brookite TiO2(100) (Pbca, free-standing slab, 6 cation layers), indexed on a 9.2 × 5.4 × 5.1 Å cell, with 1 HF taken up on each face per 28 Å² cell / r²SCAN+rVV10 (remark: not checked against measurements; these methods wrongly put other TiO2 phases below rutile) / formation energy from bulk rutile (P42/mnm) and free HF molecules at 0 K 85.1 meV per cation / ΔE_bulk of the parent crystal vs. rutile (P42/mnm) -15.8 meV per cation